DFT results

Q: What does HISS give for the oxygen vacancy after N addition in the near-interface region of Al<sub>2</sub>O<sub>3</sub> (amorphous) on In<sub>2</sub>O<sub>3</sub>(001) (bixbyite) (in bixbyite In<sub>2</sub>O<sub>3</sub>, 0.0 Å from interface 1) (remark: one site in one model; shallow levels aren't counted; includes a wider rearrangement of the stack)?
A: The ground-state defect charge q for ε<sub>F</sub> at the valence-band maximum of In<sub>2</sub>O<sub>3</sub> (bixbyite) is 3 e and the stable charge state with the Fermi level at the conduction band minimum of bixbyite In<sub>2</sub>O<sub>3</sub> is -1 e.

Task: estimate the DFT-PBEsol result for Pt in Fm-3m (remark: not checked against measurements).
Answer: area-normalised bulk conductance in the ballistic limit ([1-21] direction, 300 K) 2.17 ×10¹⁵ S/m²

Q: What does DFT-r2SCAN give for an In atom (bonded to 5 O; 3.81 Å from the defect) at an O vacancy holding two H (charge +2; as one H on metal and a hydroxyl; the missing O was bonded to 2 In and 1 Ga; nearest metals Ga at 1.8 Å, In at 2.3 Å, In at 2.4 Å, Ga at 3.2 Å and In at 3.4 Å) in low-density non-crystalline InGaZnO<sub>4</sub> (mass density 5.24 g/cm³) (remark: not checked against measurements; a learned potential made the glass; without the cell's charged background, about 0.2 eV higher per unit of positive charge; with the core hole its sign may differ)?
A: The initial-state chemical shift of the In 1s binding energy from its mean in the defect-free film is 0.41 eV and the initial-state chemical shift of the In 1s XPS binding energy from the same atom's defect-free value is 0.07 eV.

Task: estimate the ωB97M-V//ωB97X-D3(BJ) result for the gas-phase ion-pair process e⁻ + Ru(OAc)<sub>2</sub> → Ru(OAc)⁺ + OAc⁻ + e⁻ (remark: not checked against measurements).
Answer: thermochemical threshold E<sub>th</sub>(0 K) 8.71 eV

Task: estimate the B2GP-PLYP-D3(BJ)//ωB97X-D3(BJ) result for NH<sub>2</sub>⁻ formation from MoOCl(NH<sub>2</sub>) by gas-phase DEA with loss of neutral MoOCl (remark: not checked against measurements; a ground state's spin is unsure).
Answer: thermochemical threshold E<sub>th</sub>(0 K) 3.10 eV

Q: What does CCSD(T)//ωB97X-D3(BJ) give for the gas-phase dissociative ionization e⁻ + ZnMe(SH) → ZnMe⁺ + SH + 2 e⁻ (remark: not checked against measurements)?
A: The thermochemical threshold E<sub>th</sub>(0 K) is 11.01 eV.

Task: estimate the optB86b-vdW result for a stack of α-In2Se3 (fourfold side down), α-In2Se3 (fourfold side down) and α-In2Se3 (fourfold side up) (bottom to top) in AbBcA CbBaC AcBbA stacking (sites lettered from the bottom, anions in capitals) (remark: not checked against measurements; rough, as the gap is nearly or fully closed).
Answer: interlayer distance between the facing atomic planes of layers 1 and 2 from the bottom 2.972 angstrom and interlayer distance between the facing atomic planes of layers 2 and 3 from the bottom 3.004 angstrom

Task: estimate the r2SCAN+rVV10 result for the reaction Hf* + 4 F* + 2 Hacac(g) → Hf vacancy + HfF2(acac)2(g) + 2 HF(g) at a top Hf atom (originally bonded to 5 F and 1 O) on am-HfO<sub>2</sub> with 6.7 F per nm² of surface (A = 1.19 nm² per surface cell) (remark: this method missed its lab check on which materials etch; one patch of a glass that a learned potential made; the surface is metastable, as it has a lower form).
Answer: overall ΔE per removed atom 3.74 eV

Q: What does optB88-vdW on rev-vdW-DF2 geometries give for an ordered monolayer of the thiol C4H10S (R-SH → RS* + ½ H2, R = butyl) on bare (100)-oriented TiN surface (grafting density 3.74 molecules/nm², 1 per simulation cell) (remark: this kind of calculation missed its lab check; such changes were mostly too negative; noisy by about 0.05 eV)?
A: The Φ<sub>coated</sub> − Φ<sub>uncoated</sub> is 0.89 eV.

Task: estimate the DFT-PBEsol result for the band of the antisymmetric deformation of SiH3 bonded to Si (2 modes per cell) at the reacting site after the step Si2H6(g) → Si2H5* + H* (at two bonded surface atoms (bare Ge and bare Ge)) on otherwise H-passivated (110) surface of Si (A<sub>cell</sub> = 1.3 nm²) (remark: the product may have lower forms).
Answer: intensity-weighted average harmonic wavenumber 887 cm⁻¹

Task: estimate the DD-r2SCAN result for C on O's site next to interstitial Li in β-Ga2O3 in C2/m (in its lowest form at each charge) (remark: not checked against measurements).
Answer: lowest principal value of the force dipole tensor at defect charge q = -1, Fermi level at the top of the valence band (positive when it dilates the crystal) 12.1 eV, elastic dipole P<sub>mid</sub> (intermediate eigenvalue, positive for outward expansion of the crystal), charge -1, E<sub>F</sub> = VBM 14.1 eV and largest principal value of the elastic dipole tensor in charge state -1 with the Fermi level at the VBM (positive for lattice expansion) 23.5 eV

Q: What does optB88-vdW on rev-vdW-DF2 geometries give for an ordered monolayer of the carboxylic acid C7H6O2 (R-COOH → RCOO* + ½ H2, R = phenyl) on bare Cu(100) (4.51 molecules per nm², 2 per cell) (remark: this kind of calculation missed its lab check; such changes were mostly too negative; noisy by about 0.05 eV)?
A: The Φ<sub>coated</sub> − Φ<sub>uncoated</sub> is -1.35 eV.

Task: estimate the r2SCAN-D4//ωB97X-D3(BJ) result for the gas-phase dissociative electron attachment e⁻ + Si(OMe)3(OiPr) → Si(OMe)2(OiPr)⁻ + OCH3 (remark: not checked against measurements).
Answer: thermochemical threshold E<sub>th</sub>(0 K) 3.70 eV

Task: estimate the rev-vdW-DF2 result for Al_Si in NbSi<sub>2</sub>(10-12) (Si termination, depth 0.4 Å) (remark: this method missed its lab check on pure metals).
Answer: formation energy of substitutional Al on the Si site (referenced to the elemental solids) 0.30 eV and segregation energy relative to the equivalent site 4.1 Å below the surface (negative if this site is favored) -0.05 eV

Q: What does HSE06 on r2SCAN+rVV10 geometries give for the 180° domain wall on the (31-40) plane in wurtzite InN (an IDB* broken by a kink at every 3.5 cells, which steps forward by shifting these kinks along, with both directions across the polar axis strained by -4%) (remark: not checked against measurements)?
A: The γ<sub>DW</sub> is 274 mJ/m² and the barrier to domain-wall propagation by one step, whole wall moving together is 157.5 mJ/m².

Q: What does r2SCAN+rVV10 give for F<sub>2</sub>/fluorinated w-ZnO(10-10) (11.9 F nm⁻²) (coverage 0.75 per nm², reacted: split into 2 × F (on Zn), 1 F-F bond opened) (remark: not checked against measurements; the surface is metastable, as it has a lower form; other products may be lower)?
A: The E<sub>ads</sub> for reactive adsorption from the gas phase (negative if exothermic) is -3.61 eV.